| formula | space group | system | method | remark | result |
|---|---|---|---|---|---|
| vanadium disilicide (VSi2) | I4/mmm, No. 139 | same cell size and shape as VGe2 | r²SCAN+D3(BJ) | - | DOS within ~0.2 eV of E_F 0.431 states/eV per atom; average v_F 4.973 10⁵ m/s |
| Cu4 Mg3 Pd1 Zn1 | Fmm2, No. 42 | - | HSE06 | - | DOS within ~0.2 eV of E_F 0.254 states/eV per atom |
| Al1 O1 Zr3 | Cmcm, No. 63 | +0.5% equibiaxial strain in (001) | HSE12 | - | DOS within ~0.2 eV of E_F 0.379 states/eV per atom; total energy per atom referenced to zero strain 0.702 meV/atom; average in-plane stress (tensile positive) 1.325 GPa |
| MgIrSn2 | Cmcm | - | WC | - | DOS within ~0.2 eV of E_F 0.292 states/eV per atom |
| Mo1 Pt2 | Immm, No. 71 | -2% equibiaxial strain in (010) | MS-PBEl | - | DOS within ~0.2 eV of E_F 0.564 states/eV per atom; average v_F 5.793 10⁵ m/s; total energy per atom referenced to zero strain 19.30 meV/atom; average in-plane stress (tensile positive) -10.71 GPa |
| IrPtCuAl3 | Pmm2 | - | optB88-vdW | - | DOS within ~0.2 eV of E_F 0.498 states/eV per atom |
| In1 Ni1 Zn2 | P6_3/mmc, No. 194 | same cell size and shape as NiZn2Al | HSE06 | - | DOS within ~0.2 eV of E_F 0.178 states/eV per atom |
| Ag2 Te3 | R-3m, No. 166 | - | r²SCAN+D3(BJ) | - | DOS within ~0.2 eV of E_F 0.520 states/eV per atom |
| MgLa3O | Pm-3m | at 2 GPa | r²SCAN | - | DOS within ~0.2 eV of E_F 0.704 states/eV per atom |
| TaWMo2C4 | P3m1 | +2% biaxial strain in the (0001) plane | PBEsol | - | DOS within ~0.2 eV of E_F 0.341 states/eV per atom; total energy per atom referenced to zero strain 19.65 meV/atom; average in-plane stress (tensile positive) 14.62 GPa |
| half-Heusler NdNiBi | - | - | HSE06 | - | DOS within ~0.2 eV of E_F 1.633 states/eV per atom; spin polarisation in the vicinity of the Fermi level 88.18 %; largest on-site spin moment 3.325 μ_B |
| L12 LaSn3 | Pm-3m | - | LDA (VWN) | doubtful | DOS within ~0.2 eV of E_F 0.603 states/eV per atom |
| Cd3 Pb1 S4 | Pm-3m, No. 221 | - | PBEsol | - | DOS within ~0.2 eV of E_F 0.130 states/eV per atom; VRH shear modulus G 32.92 GPa; Young's modulus (Voigt–Reuss–Hill average) 86.07 GPa; elastic modulus C11 134.1 GPa; elastic modulus C12 44.55 GPa; elastic modulus C44 26.76 GPa |
| Al1 Re1 V2 | P4_2/mmc, No. 131 | - | PBEsol | - | DOS within ~0.2 eV of E_F 0.559 states/eV per atom |
| nickel germanide (NiGe) | I4/mmm, No. 139 | - | PBEsol | - | DOS within ~0.2 eV of E_F 0.474 states/eV per atom; average v_F 5.616 10⁵ m/s; relative energy E_rel (reference: P213 structure) 5.81 meV/atom |
| Ir2 Ta2 Zn1 | P4/mbm, No. 127 | - | TM | - | DOS within ~0.2 eV of E_F 0.511 states/eV per atom |
| Al3 Ni1 Zr2 | R-3m, No. 166 | same cell size and shape as Zr2Fe3Ni | r²SCAN+rVV10 | - | DOS within ~0.2 eV of E_F 0.808 states/eV per atom |
| Pd4 W1 | I4/m, No. 87 | same cell size and shape as WNi4 | HSE06 | - | DOS within ~0.2 eV of E_F 0.470 states/eV per atom |
| WInO4 | Cmmm | - | r²SCAN | - | DOS within ~0.2 eV of E_F 0.183 states/eV per atom |
| B2 V3 | P4/mbm, No. 127 | +1.6% equibiaxial strain in (001) | vdW-DF3-opt2 | - | DOS within ~0.2 eV of E_F 0.397 states/eV per atom; total energy per atom referenced to zero strain 8.505 meV/atom; average in-plane stress (tensile positive) 8.479 GPa |
| Co4 Sn1 U1 | F-43m, No. 216 | - | r²SCAN | - | DOS within ~0.2 eV of E_F 1.081 states/eV per atom |
| TaNi3 | Pmmn | - | r²SCAN | - | DOS within ~0.2 eV of E_F 0.591 states/eV per atom; VRH shear modulus G 91.17 GPa; Young's modulus (Voigt–Reuss–Hill average) 243.2 GPa; Hill-averaged Poisson ratio 0.334; longitudinal acoustic velocity (polycrystalline average) 5.438 km/s; speed of sound (shear waves, polycrystal) 2.716 km/s |
| Ag3 Bi1 O6 | Cmmm, No. 65 | - | PBEsol | - | DOS within ~0.2 eV of E_F 0.865 states/eV per atom |
| Al1 Co1 Nb1 Ni1 | F-43m, No. 216 | -1% equibiaxial strain in (001) | PBEsol | - | DOS within ~0.2 eV of E_F 1.005 states/eV per atom; average v_F 2.078 10⁵ m/s; spin polarisation in the vicinity of the Fermi level -21.99 %; largest on-site spin moment 0.464 μ_B; magnetocrystalline anisotropy energy (positive for an easy axis) -0.003 meV/atom; magnetocrystalline anisotropy energy density (positive for an easy axis) -0.040 MJ/m³ |
| Bi1 Ge1 S2 Sc1 Y3 | Pm, No. 6 | - | r²SCAN | - | DOS within ~0.2 eV of E_F 0.273 states/eV per atom |
| Hf5 Mn4 Ru1 | P4/mmm, No. 123 | - | PBEsol | - | DOS within ~0.2 eV of E_F 0.992 states/eV per atom; spin polarisation in the vicinity of the Fermi level -56.99 %; largest on-site spin moment 0.906 μ_B; μ_orb of the most magnetic element 0.003 μ_B; VRH shear modulus G 75.50 GPa; Young's modulus (Voigt–Reuss–Hill average) 198.1 GPa |
| La1 Pd1 | P6_3/mmc, No. 194 | - | rev-vdW-DF2 | - | DOS within ~0.2 eV of E_F 0.690 states/eV per atom; average v_F 4.477 10⁵ m/s |
| Sc4RhCu2Sn | R-3m | - | r²SCAN | - | DOS within ~0.2 eV of E_F 0.675 states/eV per atom |
| Hf1 S3 Sn1 Te1 | P3m1, No. 156 | same cell size and shape as SnPtS3Te | rev-vdW-DF2 | - | DOS within ~0.2 eV of E_F 0.312 states/eV per atom |
| Ca2 Rh1 | I4/mcm, No. 140 | - | HISS | - | DOS within ~0.2 eV of E_F 0.448 states/eV per atom; relative energy E_rel (reference: Fm-3m structure) -115.4 meV/atom |
| Bi2 Lu6 O1 | Fm-3m, No. 225 | - | TM | - | DOS within ~0.2 eV of E_F 1.131 states/eV per atom |
| F6 Nb1 Sr1 | Fm-3m, No. 225 | -3.6% uniaxial strain parallel to [110] | r²SCAN | - | DOS within ~0.2 eV of E_F 1.795 states/eV per atom; total energy per atom referenced to zero strain 1.521 meV/atom; longitudinal stress in uniaxial tension (+) or compression (−) -0.567 GPa |